Crystal; Space group; Case; Method; Remark; Result
LaF3(0001); -; reaction LaH2* + F* + H2(g) → LaH3* + HF(g) at a top La atom (originally bonded to 9 F), 1.33 nm² cell; r2SCAN+rVV10; not checked against measurements; reaction energy of the ligand uptake step 2.42 eV
(0001) surface of β-Si3N4 terminated by NH2 (6.0 nm⁻²) and NH (6.0 nm⁻²); -; "etch step (*N)HfF3 + H2O(g) → *NH + HfF3(OH)(g) (H2O breaking the last Hf-N back bond; once the site has reacted with 2 HF; Hf in place of the reacting Si atom; the site also has a dative bond to *NH2), 1.50 nm² cell"; HSE06-D3(BJ)//r2SCAN+rVV10; not checked against measurements; "pre-reaction adsorption energy (negative = favorable) -0.40 eV; reaction energy from separated reactants to separated products 1.13 eV; reaction energy from separated reactants to adsorbed products -0.73 eV; desorption energy of the gas-phase product 1.86 eV"
amorphous InGaZnO4 with a low mass density of 4.75 g cm⁻³; -; "O atom (bonded to 1 In, 1 Ga and 1 Zn; 3.20 Å from the defect) at an O vacancy holding one H (charge -1; as H on metal; the missing O was bonded to 1 Ga and 3 Zn; nearest metals Ga at 1.7 Å, Zn at 1.8 Å, Zn at 2.1 Å, Ga at 3.7 Å and In at 3.7 Å)"; LAK on r2SCAN geometries; "such values missed their lab check; a learned potential made the glass; it may ionize in a larger cell; metals trap two of the electrons, and in HSE06 such forms are almost never as stable as charge +1"; ¹⁷O QCC (C_Q) 4.90 MHz
bare AlN(10-10); -; "O atom (in C3H7O; bonded to C, and to Al of the surface) of reacted iPrOH (split into C3H7O (on Al) and H (on N)), coverage 1.08 per nm²"; HSE06 ΔSCF on r2SCAN+rVV10 geometries; "its lab check passed, but had no case like this; other products may be lower"; E_B(O 1s) (adsorbate-free surface E_vac = 0, calibrated to one experimental line) 535.33 eV
the reaction Ru(acac)* → Ru* + acac* on Ru(10-11); -; acac: acetylacetonate; harmonic transition-state theory on RPBE//rev-vdW-DF2; "close to its periodic image, so may depend on the cell's size; the barrier may be too low, as DFT didn't follow the whole path"; "log10 of the forward rate constant in s⁻¹ at 200 °C 3.3; log10 of the forward rate constant in s⁻¹ at 300 °C 4.8; log10 of the forward rate constant in s⁻¹ at 400 °C 5.9"
alpha-quartz SiO2; -; C_Si defect, in its lowest form at each charge; HSE06 hybrid DFT; "the supercell may bias an open shell's anisotropy; not checked against measurements"; "slope of defect formation energy vs. (001) biaxial tensile strain, charge state +1, Fermi level at VBM 66 meV/%; strain derivative of the defect formation energy for uniaxial stress along [100] (tensile strain positive), charge state +1, E_F at the VBM, minimum over defect orientations 3 meV/%; max. dE_f/dε over orientations (uniaxial stress ∥ [100], tensile ε > 0, q = +1, E_F = E_VBM) 82 meV/%"
tetragonal NbAs; No. 109; freestanding [110]-oriented nanowire, 0.96 nm in diameter,, 20 atoms per repeat, as Nb10As10, 300 K, current along the wire; r2SCAN meta-GGA; "not checked against measurements; partly reconstructed from the ideal cut"; "ballistic conductance 3.16 G₀; Sharvin conductance per unit cross section G_Sh/A 0.338 ×10¹⁵ S/m²; ballistic conductance per unit area relative to bulk 6.02; conductivity ratio σ/σ_bulk assuming equal, constant relaxation times 5.06"
the gas-phase reaction Rh(acnac)3 + H2 → RhH(acnac)2 + Hacnac; -; acnac: 4-methylamino-3-penten-2-onato; transition-state theory on ωB97M(2)//PBE0-D3(BJ); "not checked against measurements; oxidative addition wasn't searched"; "lg(k′/s⁻¹) at 200 °C and 100 Pa coreactant partial pressure, pseudo-first-order -16.5; lg(k′/s⁻¹) at 300 °C and 100 Pa coreactant partial pressure, pseudo-first-order -12.7; lg(k′/s⁻¹) at 400 °C and 100 Pa coreactant partial pressure, pseudo-first-order -10.1"
amorphous In-Ga-Zn-O (In:Ga:Zn = 2:1:1); -; O atom (bonded to 1 In, 2 Ga and 1 Zn at 1.91 to 2.62 Å), defect-free, quenched sample 6; r2SCAN meta-GGA; "such values missed their lab check; a learned potential made the glass"; "¹⁷O QCC (C_Q) 2.84 MHz; asymmetry parameter η of the electric field gradient tensor 0.38"
gas-phase reaction AlH2(CH2CHCH2) → AlH + CH3CHCH2; -; -; ωB97M-V//PBE0-D3(BJ); this method missed its lab check; reaction enthalpy at 298 K 129.1 kJ mol⁻¹
monoclinic ZrO2; No. 14; Re_Zr defect, net spin 0 μB at charge -3 and 1 μB at charge -4, in a metastable form at charge -3; HISS; "one charge is never the lowest (negative U); a lower electronic state was found"; "total mass-weighted distortion ΔQ (-3/-4) 2.41 amu^½ Å; largest single-atom relaxation between charge states -3 and -4 0.17 angstrom"
Mo((CH3)3CN)2(CH3NCH2)(N(CH3)2) adsorbed on Mo(110) precovered with 14.3 Si per nm²; -; 1.75 nm² cell; rev-vdW-DF2; "the surface itself rearranges; an adsorbed state may be short-lived"; "net QTAIM charge on the adsorbate -2.25 e; adsorption-induced work function change -1.23 eV; highest harmonic vibrational frequency of the adsorbate 3100 cm^-1"
Pca2₁ Hf0.5Zr0.5O2 with 3.12% Sr on cation sites, compensated by vacancies on 1.56% of O sites; -; (111) film at +3% biaxial strain, one quasi-random Zr16Hf15SrO63 cell, single domain, axis 1 the long one and 3 along the polarization as counted from fluorite; r2SCAN+rVV10; -; clamped-ion elastic constant C33 408 GPa
cyclo[CH(SiH2)CHCHCHCH]* → cyclo[CH(SiH)CHCHCHCH]* + H* on Co/Si-terminated CoSi(100); -; -; RPBE//rev-vdW-DF2; not checked against measurements; reaction energy at infinite separation of the adsorbed species 0.32 eV
intermediate of the gas-phase ligand exchange Ir(acac)(CO)2 + Si2H6 → IrH(CO)2 + CH3C(O)CHC(CH3)OSiH2SiH3; -; "singlet, whose only reacting bonds are the old Ir-O and the new Ir-H; acac: acetylacetonate"; ωB97X-D3(BJ); -; "Ir-O internuclear distance for the bond broken in going from reactants to products 2.07 angstrom; Mayer bond order of the Ir–O bond broken in the reaction 0.72; Si-H internuclear distance for the bond broken in going from reactants to products 2.68 angstrom; Mayer bond order of the Si–H bond broken in the reaction 0.07; Ir–H separation for the bond created by the reaction 1.61 angstrom; Mayer bond order (MBO) of the Ir–H bond created during the reaction 0.83"
one vanadium atom on a suspended hexagonal BN single layer with one nitrogen monovacancy; -; -; RPBE on r2SCAN+rVV10 geometries; "the same calculation in r2SCAN+rVV10 missed its lab check; the top is a crossing of two electronic states"; "transition-state energy relative to the isolated atom, for passage through the sheet -0.62 eV; energy change from an adatom on the pristine sheet to the transition state for crossing the sheet -0.34 eV"
the gas-phase dissociative electron attachment e⁻ + B(SiCl3)Cl2 → B(SiCl3)Cl + Cl⁻; -; -; PBE0-D3(BJ)//ωB97X-D3(BJ); not checked against measurements; E_th (thermochemical, 0 K) 1.50 eV
CH3N(CH)CH2CN(CH3)CH3 + O → CH3N(C)CH2CN(CH3)CH3 + OH reaction with all species adsorbed on Ni(111); -; -; rev-vdW-DF2; not checked against measurements; reaction energy at infinite separation of the adsorbed species -0.28 eV
amorphous In-Ga-Zn-O (In:Ga:Zn = 2:2:1); -; In atom (bonded to 4 O at 2.01 to 2.10 Å), defect-free, quenched sample 2; r2SCAN with semicore states; "such values missed their lab check, which had only other elements; a learned potential made the glass"; ¹¹⁵In quadrupolar coupling constant C_Q 262 MHz
solid Os(C7H8)(C6H8) (C7H8 has SMILES Cc1ccccc1, C6H8 has SMILES C1=CCCC=C1); -; molecular crystal, space group P-1, 2 formula units per primitive cell, hypothetical packing copied from the Ru analogue; PBE0-D4//rev-vdW-DF2; "the same calculation in rev-vdW-DF2 missed its lab check on differences between like compounds; melting and decomposition are ignored; this method overstates metal-organics' vapor pressures, on average over tenfold"; "base-10 logarithm of the vapor pressure in Pa at 25 °C 0.9; base-10 logarithm of the vapor pressure in Pa at 50 °C 2.1; base-10 logarithm of the vapor pressure in Pa at 100 °C 4.0; base-10 logarithm of the vapor pressure in Pa at 150 °C 5.4; T_subl at p_sat = 1 Torr 324 K"
TiI4 adsorbed at the bare (100) face of cubic TaN, distorted; -; coverage 0.65 per nm², intact; r2SCAN+rVV10; "distant slab atoms move, so it may depend on the cell's size; the thin slab distorts; the surface is metastable, as it has a lower form"; "net atoms-in-molecules (Bader) charge on the adsorbate -0.80 e; work function change upon adsorption 0.59 eV"
substrate-free HfO2 film 6 cation layers thick, cut parallel to the (110) plane of the tetragonal P42/nmc crystal; -; indexed on a 3.6 × 3.6 × 5.2 Å cell, at -3% biaxial strain, bare; HSE06 on r2SCAN+rVV10 geometries; not checked against measurements; relative energy of the identically strained bulk counterpart (unstrained monoclinic P21/c bulk taken as zero) 255.8 meV per cation
gas-phase reaction between CoCl2 and atomic H yielding CoCl and HCl by abstraction; -; -; transition-state theory with Eckart tunneling on ωB97M-V//ωB97X-D3(BJ); "not checked against measurements; in ωB97M-V at 300 °C it's limited by collisions, so only an upper bound; overstated, as the saddle lies below the reactants"; "log10(k_∞/cm³ molecule⁻¹ s⁻¹) at 100 °C -8.7; log10(k_∞/cm³ molecule⁻¹ s⁻¹) at 200 °C -8.6; log10(k_∞/cm³ molecule⁻¹ s⁻¹) at 300 °C -8.6; log10(k_∞/cm³ molecule⁻¹ s⁻¹) at 400 °C -8.5"
amorphous In-Ga-Zn-O (In:Ga:Zn = 3:1:2); -; "O atom (bonded to 2 In and 1 Ga; 2.59 Å from the defect) at an O vacancy holding one H (charge +1; as H on metal; the missing O was bonded to 2 In, 1 Ga and 1 Zn; nearest metals In at 2.0 Å, In at 2.2 Å, Ga at 2.3 Å, Zn at 2.9 Å and Ga at 3.3 Å)"; LAK on r2SCAN geometries; "such values missed their lab check; a learned potential made the glass"; ¹⁷O QCC (C_Q) 5.10 MHz